Computed values

TaMoCN (R3m) by optB88-vdW -> density of states within about 0.2 eV of the Fermi energy 0.361 states/eV per atom, average band velocity magnitude at E_F 5.557 10⁵ m/s
La2AuAg3 (Pmm2), under 2 GPa by hybrid DFT (HSE06) -> wavenumber of the lowest-lying optical phonon at the Brillouin zone centre (negative if imaginary) 52.93 cm⁻¹
LuCoH6 (R-3m), +2.25% biaxial strain in the (0001) plane, other dimensions held by DFT (r2SCAN) -> ΔE vs. the undeformed cell 5.225 meV per atom, average in-plane stress (tensile positive) 5.092 GPa
In2Al4N3Sb3 (P3m1) by MACE-MPA-0 (machine-learned potential) (remark: doubtful: it relaxed to a cell whose proportions differ from the given one's by over 8%) -> average volume per atom 21 Å³/atom